crystal & symmetry & functional & theoretical VBM–CBM gap [eV] \\
\hline
Li4CuWO6 & C2 & HSE & 3.41 \\
CeCuF5 & C2/c & HSE & 0.99 \\
TiVMoRh & P4mm & r²SCAN & 0.00 \\
Mn₂Co₅Ga₃ & R3̄m & r²SCAN & 0.00 \\
K₂Sc₂PaSe₆ & C2/m & HSE & 1.83 \\
Hf₄Co₃Ir & R3̄m & r²SCAN & 0.00 \\
RbAgRuBr6 & C2 & HSE & 1.25 \\
CrMn₂SnN & P4/mmm & r²SCAN & 0.00 \\